Simulation summary

compound  space group  system  theory  remark  result
titanium nitride (TiN)  Fm-3m  close-packed step with a square microfacet (A-step) on the N termination of the (111) surface, unreconstructed single-layer step, vicinal (112) surface, terrace width 6.9 Å, second most stable edge termination in PBEsol at mid-range chemical potentials, lowest-coordinated atom Ti (CN 3), deficit of 1.3 N atoms per period relative to bulk and terraces  RPBE on rescaled PBEsol geometries  such dipoles came out smaller than the few measured ones  step dipole per period along the edge (positive values lower the work function) 1.809 D
CoSi₂(111) without adsorbates, its outer trilayer consisting of one Co plane between two Si planes  -  surface Si atom (bonded to 3 Co and 2 Si, and to N of the adsorbate; level with the adsorbate-free surface's top heavy atom; one of 2 alike) beside reacted Sn(NMe2)4 (split into C6H18N3Sn (on Co and Si) and C2H6N (on Si)), θ = 0.91 nm⁻²  r2SCAN ΔSCF on r2SCAN+rVV10 geometries  its lab check passed, but had no case like this; other products may be lower  Si 2p3/2 binding energy (referenced to the Fermi level, calibrated to one measured line) 99.42 eV; Si 2p3/2 core-level shift with respect to the substrate line 0.03 eV; ΔBE_initial(Si 2p3/2) vs. substrate peak 0.05 eV; final-state term of ΔEB(Si 2p3/2) relative to the substrate peak -0.02 eV
CO adsorbed on amorphous Al₂O₃ with 7.2 F per nm²  -  undissociated, 0.90 molecules/nm²  RPBE-D3//r2SCAN+rVV10  not checked against measurements; one small patch, and a learned potential made the glass; the surface is metastable, as it has a lower form  adsorption energy (negative if bound) -0.52 eV
layered hexagonal (held flat) GaN with Ca on 12.5% of the cation sites and Si on 12.5% of the cation sites  -  stress-free, one quasi-random Ga36Ca6Si6N48 cell  LDA  not checked against measurements  energy difference from the wurtzite phase, E − E_wurtzite 389.8 meV per formula unit
wurtzite Al0.75Sc0.25N with Zn on 4.17% of the cation sites and O on 4.17% of the anion sites  -  stress-free, one quasi-random Al34Sc12Zn2N46O2 cell, uniform polarization reversal through the layered hexagonal structure  LDA  the same calculation in r2SCAN+rVV10 missed its lab check; real films switch at far lower fields  intrinsic Ec from the steepest slope of the path (forward) 14.2 MV/cm; intrinsic switching field from the maximum slope of the energy path, backward 13.6 MV/cm
monoclinic hafnium oxide  -  calcium at the hafnium position (CaHf), net spin moment: 0 μB for charge 0, 1 μB for charge -1, metastable defect configuration for charge -1  HISS  one charge is never the lowest (negative U); this method missed its lab check  (1-/0) thermodynamic transition level above the valence band edge 2.13 eV; (1-/0) thermodynamic transition level below the conduction band edge 4.45 eV
CHCHCC/Al₃Ta(110) (Al-terminated)  -  -  rev-vdW-DF2  this method missed its lab check  E_f (vs. CH₄(g), H₂(g)) 5.45 eV
SiH3Me adsorbed on bare Cu(111)  -  undissociated, 1.14 molecules/nm²  vdW-DF2  the same calculation in r2SCAN+rVV10 missed its lab check  adsorption energy (negative if bound) -0.25 eV
amorphous InGaZnO4  -  O atom (bonded to 2 Ga and 1 Zn at 1.84 to 1.98 Å) (the higher in coupling of 2 such), defect-free, quenched sample 7  r2SCAN  such values missed their lab check; a learned potential made the glass  ¹⁷O QCC (C_Q) 6.10 MHz; EFG asymmetry parameter η 0.50
(0001)-oriented alpha-quartz SiO₂ substrate with 9.7 geminal surface hydroxyls per nm²  -  ordered monolayer of the silanetriol C4H12O3Si (O-H* + R-Si(OH)3 → O-Si(OH)2R* + H2O, R = butyl), 3.25 molecules/nm², 2 per cell  rev-vdW-DF2  not checked against measurements; the silanes aren't cross-linked; includes a rearrangement of the surface  per-molecule reaction energy ΔEr (from the uncoated surface and gaseous reactant, ΔEr < 0 favorable) -0.68 eV; energy change per unit area on reaction of the gas with the uncoated surface (negative if energy is released) -2.2 eV/nm²
clean Pt(111) surface  -  reaction Ru(chd)(CO)3 → RuC9H8O3* (in which its Ru-C bond parts; Ru(chd)(CO)3 = tricarbonyl(1,3-cyclohexadiene)ruthenium), simulation cell cross-section 1.07 nm²  r2SCAN+rVV10  its electronic state is in doubt; the saddle may be that of another motion  QTAIM charge of the reacting Pt atom at the transition state -0.06 e; QTAIM charge of the reacting Ru atom at the transition state 0.84 e; QTAIM charge of the reacting O atom at the transition state -1.20 e
amorphous In-Ga oxide (In:Ga = 1:5)  -  O atom (bonded to 3 Ga at 1.83 to 2.14 Å), defect-free, quenched sample 2  LAK on r2SCAN geometries  such values missed their lab check; a learned potential made the glass  ¹⁷O QCC (C_Q) 4.55 MHz
amorphous Si₃N₄ with 4.3 NH₂ and 4.3 NH per 100 Å² of surface  -  reaction N-H* + WF6 → N-WF5* + HF at a full inhibitor layer of acetylacetone (enol) (bound by Hacac + NH2* → C5H7O2* + NH3; 3.4 per nm²), less one molecule per cell,, at a gas pressure of 10 Pa, in a 1.16 nm² simulation cell  transition-state theory on rev-vdW-DF2//r2SCAN+rVV10  not checked against measurements; from a constrained structure, not a true saddle; its edge-sharing tetrahedra may be unusually reactive; one patch of a glass that a learned potential made; the slab has a lower form; with estimated vibrations  activation energy of the reaction from the adsorbed state, from the local Arrhenius slope at 400 °C 1.56 eV; log10(k/s⁻¹) from the adsorbed state at 400 °C 1.0; log10(k_rev/s⁻¹) at 400 °C 12.9; log10 of the reactive sticking coefficient at 400 °C -12.8
2H-tungsten disulfide  -  carbon at the sulfur position (CS), 2H polytype, at the measured lattice, charge 0, C3v symmetry, atom: the defect's C, with 3 W as neighbours  r2SCAN  -  single-atom spring constant k_max along the stiffest direction with all other atoms clamped 18.8 eV/Å²; middle eigenvalue of the on-site force-constant matrix with all other atoms held fixed 18.4 eV/Å²; on-site IFC (softest axis, other atoms fixed) 17.2 eV/Å²
gas-phase reaction In(CH2Ph)Cl2 → InCl2 + CH2Ph  -  -  PBE0-D3(BJ)  not checked against measurements  bond dissociation enthalpy at 298 K 197.5 kJ/mol; ΔS(298 K, 1 bar) for the reaction 171 J/(mol K)
aqueous conversion of [NbF5(H2O)2] (pentagonal bipyramidal, singlet) to [NbF5(H2O)] (octahedral, singlet)  -  water in the balanced reaction taken as liquid  r2SCAN-D4/SMD//B3LYP-D4 with no outer waters  not checked against measurements  ΔG° at 25 °C -3.9 kJ/mol
clean Ru(0001) surface  -  TiCl4 adsorbed, simulation cell cross-section 1.01 nm²  r2SCAN+rVV10  -  dipole moment change per cell upon adsorption (positive end outward = positive) 0.14 e Å; adsorption-induced change in work function, ΔW -0.30 eV; adsorption-energy ZPE correction 0.01 eV; entropy of adsorption in the harmonic approximation at 250 °C and 1 bar -176 J/(mol K)
amorphous indium-zinc oxide (1:5 In:Zn)  -  Zn atom (with a share of the trapped electrons; neighbours O at 1.92 and 2.03 Å; H at 2.01 Å; nearest metal Zn at 2.44 Å; 2.01 Å from the defect) at an O vacancy holding one H (charge -1; as H on metal; the missing O was bonded to 4 Zn; nearest metals Zn at 1.8 Å, Zn at 1.9 Å, Zn at 2.1 Å, Zn at 2.7 Å and Zn at 3.1 Å)  r2SCAN  such values missed their lab check; a learned potential made the glass; it may ionize in a larger cell; metals trap two of the electrons, and in HSE06 such forms are almost never as stable as charge +1  QCC C_Q for Zn-67 26.3 MHz; EFG asymmetry parameter η 0.70
cobalt (Co)  P6₃/mmc  N at a vacancy trap site, ferromagnetic state, vacancies in thermal equilibrium, NH₃ and H₂ partial pressures both 1 bar, provided no compound forms  RPBE  not checked against measurements  log₁₀ ceq (dissolved N atoms per host atom, T = 100 °C) -34.6; log₁₀ ceq (dissolved N atoms per host atom, T = 400 °C) -18.2; log₁₀ ceq (dissolved N atoms per host atom, T = 800 °C) -10.5
Be-alloyed rock-salt MgO containing 4 Be in place of Mg per 16 formula units  -  (111) film in coherent epitaxy on TiN, one quasi-random atomic arrangement of symmetry P1  r2SCAN+rVV10  not checked against measurements; for one orientation of the dopants  average distance from Be to its bonded neighbors 1.594 Å; shortest nearest-neighbour bond length at Be sites 1.545 Å; effective coordination number of Be 2.9; greatest distance of any Be atom from its ideal site 1.02 Å; average distance from Mg to its bonded neighbors 2.096 Å; shortest nearest-neighbour bond length at Mg sites 1.973 Å
reaction acac* → CH₃C(O)CHC(CH₂)O* + H* on Ni/Si-terminated NiSi(111)  -  acac: acetylacetonate  RPBE//rev-vdW-DF2  not checked against measurements  reaction energy with each species adsorbed separately -0.14 eV
reaction Mo(N(CH3)2)4* → Mo(CH3NCH2)(N(CH3)2)3* + H* on Si-terminated tetragonal MoSi2(112)  -  -  rev-vdW-DF2  this method puts whole depositions too far uphill  reaction energy with each species adsorbed separately -1.74 eV
4H-silicon carbide  -  silicon–vacancy defect pair (SiC–VC), 4H polytype, +2 charge state, C site with 4 Si neighbors at 1.89 Å  r2SCAN  leaves out electrons in basins with no nucleus  QTAIM charge of a single C atom 2.8 Å away from the defect centre -2.73 e; QTAIM charge of a single Si atom 3.2 Å away from the defect centre 2.11 e; ⟨q_Bader⟩ over 2 C atoms at 3.4 Å from the defect centre -2.71 e; QTAIM charge of a single Si atom 3.5 Å away from the defect centre 2.44 e; ⟨q_Bader⟩ over 2 C atoms at 4.0 Å from the defect centre -2.71 e; QTAIM charge of a single C atom 4.5 Å away from the defect centre -2.69 e
reaction NbCl₅(OH₂)(g) → NbCl₄(OH₂)(g) + Cl(g)  -  -  ωB97M-V//ωB97X-D3(BJ)  not checked against measurements  bond dissociation energy D_0 2.71 eV
hexagonal germanium dioxide  -  phosphorus at the germanium position (PGe)  HSE06  -  nearest-neighbour distance dNN of P (neighbour: O), charge +1 1.53 Å; magnitude of the P displacement from its lattice site for defect charge +1 0.09 Å
a-TiO₂ with a surface OH coverage of 4.1 per nm²  -  reaction O-H* + Mo(MeCp)(CO)2(NO) → O-Mo(CO)2(NO)* + MeCpH (Mo(MeCp)(CO)2(NO) = dicarbonyl(methylcyclopentadienyl)(nitrosyl)molybdenum), at a gas pressure of 10 Pa, in a 1.46 nm² simulation cell  transition-state theory on HSE06-D3(BJ)//r2SCAN+rVV10  r2SCAN+rVV10 missed its lab check on sticking probabilities; one patch of a glass that a learned potential made  log10 of the site-normalised net rate (s⁻¹) at 150 °C, parallel reactions not considered -3.3; log10 of the site-normalised net rate (s⁻¹) at 250 °C, parallel reactions not considered -2.1; log10 of the site-normalised net rate (s⁻¹) at 350 °C, parallel reactions not considered -1.5; log10 of the site-normalised net rate (s⁻¹) at 450 °C, parallel reactions not considered -1.3
complexation of [MoCl₃(OH)(H₂O)₂] by Cl⁻ in water that consumes H⁺ and yields [MoCl₄(H₂O)₂] plus H₂O  -  -  ωB97M-V/SMD//B3LYP-D4 with 12 explicit outer waters  not checked against measurements, and ωB97M-V/SMD's mean absolute error on binding constants is 1.8 log units  logarithmic equilibrium constant log K at 25 °C -5.4; ΔrG⦵(25 °C) 30.6 kJ/mol
interstitial O at the coincidence interface of Si-terminated CoSi2(111) with N-terminated WC-type TaN(0001)  -  one solute atom per 0.86 nm², matched at 7:12 surface cells, rotated by 10.9°, TaN strained by -2.2% and -2.2%  RPBE  not checked against measurements; an idealized interface, with no sites tried inside the TaN; a lower structure may exist; the clean interface may be only metastable  energy of the solute at its most stable segregation site minus that at an interstitial site in bulk CoSi₂ -1.30 eV
(100) silicon with a 2×1 dimer reconstruction and every dimer atom singly Cl-terminated  -  etch step (*Si)2(*SiCl)SiCl + Br2(g) → (*Si)2SiBrCl + *SiBrCl (Br2 breaking the Si-Si dimer bond), supercell cross-section 1.18 nm²  r2SCAN+rVV10  a ligand bridges two atoms, which the equation doesn't show  out-of-plane dipole change per cell with the reaction products still adsorbed (relative to the surface before reaction, positive outwards) 0.06 e Å
CoCl₂ (bulk)  R-3m  etch reaction CoCl2(s) + 2 THF(g) → CoCl2(THF)2(g)  RPBE//r2SCAN+rVV10  only r2SCAN+rVV10 has a lab check's verdict  overall reaction energy, normalized per atom removed -0.09 eV
Si in place of one Rh atom in the top plane of the Rh(111) surface  -  -  r2SCAN+rVV10 on rescaled rev-vdW-DF2 geometries  the same calculation in rev-vdW-DF2 missed its lab check on pure metals; the slab may have a lower magnetic state  E_sub (Si replacing Rh, solid Si and Rh as references) -1.93 eV; segregation energy E_seg with respect to the same type of site at a depth of 4.3 Å (negative if this site is favoured) -0.69 eV
gas-phase reaction HfI4 + NH3 → HfI3(NH2) + HI  -  -  PBE0-D3(BJ)  not checked against measurements; the saddle lies below the separated products; the barrier from the reactants' complex may be much higher  enthalpy of activation, ΔH‡, at T = 298 K for a single step, with separated reactants as the zero of enthalpy 58.8 kJ/mol; entropic term ΔS‡ of the one-step barrier at 298 K and 1 bar, measured from separated reactants -127 J/(mol K)